Calculated properties

Task: estimate the HSE result for TlIn2GaSe4 in I222.
Answer: calculated minimum direct energy gap 0.58 eV, calculated band gap including spin-orbit coupling 0.47 eV and calculated SOC-corrected minimum direct gap 0.47 eV

Task: estimate the HSE result for Na3OBr in Pm-3m.
Answer: calculated minimum direct energy gap 3.38 eV and calculated band gap including spin-orbit coupling 3.37 eV